Calculated properties

HSE06 (on a learned potential's structures, which DFT didn't relax again where its forces were small, with any size correction from that potential's own relaxations, and in HSE06's lattice) predicts that ilmenite-type magnesium metastannate has a migration barrier for interstitial H in all three directions, by HSE06 of 0.742 eV.
HSE06 (on a learned potential's structures, which DFT didn't relax again where its forces were small, with any size correction from that potential's own relaxations, and in HSE06's lattice) predicts that orthorhombic hafnium titanium oxide (Hf₂TiO₆) [Pbcn, #60] (ion: H, by: interstitial, directions: 3) has a migration barrier for interstitial H in all three directions, by HSE06 of 1.168 eV.
a search for hops corrected in HSE06 (with a learned potential, which alone relaxed some or all structures) predicts that monoclinic yttrium niobium oxide (YNb₃O₉) [C2/c, #15] (remark: here with no correction for the supercell's size) has a migration barrier for interstitial H in all three directions, by HSE06 of 0.707 eV.
HSE06 (on a learned potential's structures, which DFT didn't relax again where its forces were small, with any size correction from that potential's own relaxations, and in HSE06's lattice) gives tetragonal Ge1 Na2 O5 Ti1 [P4/nmm, #129] a migration barrier for interstitial H in all three directions, by HSE06 of 1.205 eV.